Computed values

[DFT-r2SCAN] Ga5Al2P5Sb2 [R3m] (remark: doubtful: the gap is so narrow that the bands may be crossed or inverted): calculated band gap = 0.1 eV
[DFT-HSE06] K4HClBr2 [P2/m]: calculated band gap = 5.0 eV